{"formula": "the fourth intermediate in the aqueous cleavage of the Si-O bond of Si(OSiH3)2(OH)-OH (a cluster model of SiO2) by HF with H3O⁺", "case": "3 further explicit waters, etchant at 1 mol/L, its parts already together, associative path; at this point: adduct", "xc": "B3LYP-D4/C-PCM", "interatomic distance r(Si-O) for the bond to the departing group [Å]": 1.883, "new Si–F bond length [Å]": 1.705, "angle between the newly formed bond and the leaving-group bond [degrees]": 179}
{"formula": "fourth transition state in the aqueous cleavage of the Si-O bond of SiF3-OB(OH)2 (a cluster model of borosilicate glass) by HF", "case": "3 further explicit waters, etchant at 1 mol/L, associative path; at this point: Si-O breaks", "xc": "B3LYP-D4/C-PCM", "interatomic distance r(Si-O) for the bond to the departing group [Å]": 3.054, "imaginary frequency (absolute value) [cm-1]": 49}
{"formula": "first activated complex formed as HF splits the silicon–oxygen bond of SiF3-OSi(OH)3 (a cluster mimicking SiO2) in aqueous solution", "case": "3 further explicit waters, etchant at 1 mol/L, associative path; at this point: Si-F forms and H transfer", "xc": "B3LYP-D4/C-PCM", "interatomic distance r(Si-O) for the bond to the departing group [Å]": 1.591, "imaginary frequency (absolute value) [cm-1]": 213, "interatomic distance r(Si-F) for the developing bond [Å]": 2.305, "bond angle between the attacking and departing groups [degrees]": 82}
{"formula": "aqueous species Si(OSiH3)(OH)F–OSiH3", "case": "bond at the dash intact, prior to any attack", "xc": "B3LYP-D4/C-PCM", "interatomic distance r(Si-O) for the bond to the departing group [Å]": 1.603}
{"formula": "transition state of the gas-phase reaction CH3C(O)OH + Si(NH2)4 → NH3 + Si(NH2)3(OC(O)(CH3))", "case": "singlet path; second reactant: a molecular model of an amino group; surface modeled: silicon nitride", "xc": "ωB97X-D3(BJ)", "Si···O separation in the nascent bond [Å]": 2.47, "Mayer bond order between the bond-forming Si and O atoms": 0.21}
{"formula": "transition state of the gas-phase ligand exchange Ir(acac)(CO)2 + Si2H6 → IrH(CO)2 + CH3C(O)CHC(CH3)OSiH2SiH3", "case": "singlet path, step 1 of 2; acac: acetylacetonate", "xc": "ωB97X-D3(BJ)", "Si-O bond distance (bond that forms during the reaction) [Å]": 2.95, "MBO of the Si–O bond that forms in the reaction": 0.00}
{"formula": "transition state (TS) of CH3CH2OH(g) + Si(OH)(OSiH3)3(g) → H2O(g) + Si(OSiH3)3(OCH2CH3)(g)", "case": "singlet path; second reactant: a molecular model of a lone silanol; surface modeled: silica", "xc": "ωB97X-D3(BJ)", "Si···O separation in the nascent bond [Å]": 1.78, "Mayer bond order between the bond-forming Si and O atoms": 0.82}
{"formula": "third saddle point along the reaction path for Si–O bond rupture by H3PO4 in water-solvated Si(OSiH3)F2-OSiH3 (cluster model for SiO2)", "case": "3 further explicit waters, etchant at 1 mol/L, associative path; at this point: Si-O breaks", "xc": "B3LYP-D4/C-PCM", "interatomic distance r(Si-O) for the bond to the departing group [Å]": 2.257, "imaginary frequency (absolute value) [cm-1]": 120}